monoclinic Li3Sc2(PO4)3 | r2SCAN shifted to the HSE06 gap | b-axis refractive index at 589 nm: 1.63 | index of refraction at 589 nm along a principal axis tilted 20° from a: 1.64 | refractive index (589 nm, 56° from c): 1.65
potassium cerium magnesium selenide K2Ce2MgSe6 in C2/m, #12 | r2SCAN+rVV10 shifted to the HSE06 gap | n(589 nm, E ⊥ ab): 2.46 | b-axis refractive index at 589 nm: 3.18 | refractive index for 589 nm light polarised parallel to the a-axis: 3.21
YWO4Br in P-1 | r2SCAN shifted to the HSE06 gap | refractive index at 589 nm for light polarized at 13° to b: 1.93 | index of refraction at 589 nm along a principal axis tilted 17° from a: 2.00 | n(589 nm, E ⊥ ab): 2.04
CsHgRuBr6 in C2 | r2SCAN+rVV10 shifted to the HSE06 gap | b-axis refractive index at 589 nm: 2.32 | index of refraction at 589 nm along a principal axis tilted 7° from a: 1.76 | n(589 nm) nearly ⊥ ab: 1.96
K2Se2O5 in P1, #1 | r2SCAN shifted to the HSE06 gap | index of refraction at 589 nm along a principal axis tilted 22° from a: 1.57 | refractive index at 589 nm for light polarized at 34° to b: 1.70 | refractive index (589 nm, 51° from c): 1.74
francium lanthanum manganese selenide FrLaMnSe3 in Cmcm, #63 | r2SCAN+rVV10 shifted to the HSE06 gap | refractive index for 589 nm light polarised parallel to the a-axis: 2.40 | b-axis refractive index at 589 nm: 2.22 | refractive index n_c at 589 nm: 2.43
KSrOsO4 in I4mm | r2SCAN shifted to the HSE06 gap | ordinary refractive index at 589 nm: 2.98 | refractive index n_c at 589 nm: 2.29
(C4H6O2N2)(C2H2O4)·2H2O in P-1, #2 | r2SCAN+rVV10 shifted to the HSE06 gap | refractive index (589 nm, 35° from c): 1.44 | index of refraction at 589 nm along a principal axis tilted 31° from a: 1.60 | refractive index at 589 nm for light polarized at 33° to b: 1.76
rubidium potassium gold antimonide Rb3KAu2Sb2 in Pm, #6 | r2SCAN+rVV10 shifted to the HSE06 gap | index of refraction at 589 nm along a principal axis tilted 34° from a: 2.75 | b-axis refractive index at 589 nm: 3.65 | refractive index (589 nm, 52° from c): 3.80
Ag2TeO3 in P21/c, #14 | r2SCAN shifted to the HSE06 gap | refractive index (589 nm, 36° from c): 2.27 | b-axis refractive index at 589 nm: 2.33 | index of refraction at 589 nm along a principal axis tilted 33° from a: 2.34
C4H16Cl2N2O10 in P21/c, #14 | r2SCAN+rVV10 shifted to the HSE06 gap | b-axis refractive index at 589 nm: 1.57 | n(589 nm, E ⊥ ab): 1.57 | refractive index for 589 nm light polarised parallel to the a-axis: 1.58
barium bismuth oxide Ba5Bi2O10 in Cc, #9 | r2SCAN shifted to the HSE06 gap | refractive index (589 nm, nearly ⊥ bc plane): 2.05 | b-axis refractive index at 589 nm: 2.07 | refractive index (589 nm, 9° from c): 2.12
CuPdCl4 in P-1 | r2SCAN+rVV10 shifted to the HSE06 gap | index of refraction at 589 nm along a principal axis tilted 30° from a: 1.81 | refractive index at 589 nm for light polarized at 36° to b: 2.23 | refractive index n_c at 589 nm: 2.50
barium calcium lead chloride BaCa2PbCl8 in P2/m, #10 | r2SCAN shifted to the HSE06 gap + SOC | refractive index n_c at 589 nm: 1.79 | refractive index for 589 nm light polarised parallel to the a-axis: 1.81 | b-axis refractive index at 589 nm: 1.82
C5H10CuO6 in P21, #4 | r2SCAN+rVV10 shifted to the HSE06 gap | b-axis refractive index at 589 nm: 1.56 | index of refraction at 589 nm along a principal axis tilted 20° from a: 1.63 | refractive index (589 nm, 33° from c): 1.65
K2AtBr5 in P-1, #2 | r2SCAN+rVV10 shifted to the HSE06 gap | index of refraction at 589 nm along a principal axis tilted 49° from a: 1.66 | refractive index (589 nm, 34° from c): 2.26 | index of refraction at 589 nm along a principal axis tilted 41° from a: 3.41
V4O5F7 in P1, #1 | r2SCAN+U shifted to the HSE06 gap | index of refraction at 589 nm along a principal axis tilted 33° from a: 1.95 | refractive index (589 nm, 9° from c): 2.01 | refractive index at 589 nm for light polarized at 32° to b: 2.20
C18H48GeSi4 in R3 | r2SCAN+rVV10 shifted to the HSE06 gap | ordinary refractive index at 589 nm: 1.70 | refractive index n_c at 589 nm: 1.71
lithium phosphide Li3P11 in Cm, #8 | r2SCAN shifted to the HSE06 gap | n(589 nm, E ⊥ ab): 2.87 | refractive index for 589 nm light polarised parallel to the a-axis: 3.04 | b-axis refractive index at 589 nm: 3.16
sodium thallium magnesium chloride Na3Tl3MgCl8 in R-3m, #166 | r2SCAN+rVV10 shifted to the HSE06 gap | ordinary refractive index at 589 nm: 1.83 | refractive index n_c at 589 nm: 1.91
Sr3Fe2TeO9 in P-3c1 | r2SCAN+U shifted to the HSE06 gap | ordinary refractive index at 589 nm: 2.13 | refractive index n_c at 589 nm: 2.09
C8H6ClF3N2O4 in P-1, #2 | r2SCAN+rVV10 shifted to the HSE06 gap | refractive index (589 nm, nearly ⊥ bc plane): 1.51 | refractive index at 589 nm for light polarized at 53° to b: 1.77 | refractive index (589 nm, 25° from c): 1.90
lanthanum cobalt protactinium oxide LaCo2PaO6 in R-3, #148 | r2SCAN+U shifted to the HSE06 gap | ordinary refractive index at 589 nm: 2.04 | refractive index n_c at 589 nm: 1.99
C6H7ClN2O3 in P21/c, #14 | r2SCAN+rVV10 shifted to the HSE06 gap | index of refraction at 589 nm along a principal axis tilted 8° from a: 1.58 | b-axis refractive index at 589 nm: 1.88 | n(589 nm) nearly ⊥ ab: 2.03
Cs4Hg3F10 in I4/mmm | r2SCAN shifted to the HSE06 gap | ordinary refractive index at 589 nm: 1.66 | refractive index n_c at 589 nm: 1.67
lithium chromium niobium oxide Li4CrNbO6 in C2, #5 | r2SCAN+U shifted to the HSE06 gap | n(589 nm, E ⊥ ab): 1.98 | b-axis refractive index at 589 nm: 2.08 | refractive index for 589 nm light polarised parallel to the a-axis: 2.10
calcium aluminum antimonide Ca5Al2Sb6 in Pbam, #55 | r2SCAN+rVV10 shifted to the HSE06 gap | refractive index for 589 nm light polarised parallel to the a-axis: 3.98 | b-axis refractive index at 589 nm: 3.98 | refractive index n_c at 589 nm: 3.93
SrS4O13 in C2/c, #15 | r2SCAN shifted to the HSE06 gap | refractive index (589 nm, 25° from c): 1.62 | b-axis refractive index at 589 nm: 1.63 | index of refraction at 589 nm along a principal axis tilted 17° from a: 1.63
lanthanum aluminum oxide La2Al4O9 in Pbam, #55 | r2SCAN shifted to the HSE06 gap | refractive index for 589 nm light polarised parallel to the a-axis: 1.89 | b-axis refractive index at 589 nm: 1.89 | refractive index n_c at 589 nm: 1.82
tungsten oxide WO3 in Pnma, #62 | r2SCAN shifted to the HSE06 gap | refractive index for 589 nm light polarised parallel to the a-axis: 2.95 | b-axis refractive index at 589 nm: 2.92 | refractive index n_c at 589 nm: 2.91 [expt.: WO3 (P21/c): refractive index 2.3, refractive index 2.5 (single crystal, 298 K, mean of principal indices, modified Chaulnes method)]
TlAsO2 in Cc | r2SCAN+rVV10 shifted to the HSE06 gap | refractive index along a* (λ = 589 nm): 2.24 | b-axis refractive index at 589 nm: 2.30 | refractive index n_c at 589 nm: 2.35
Ba6Fe25S27 in P-4m2 | r2SCAN shifted to the HSE06 gap | ordinary refractive index at 589 nm: 3.15 | refractive index n_c at 589 nm: 2.24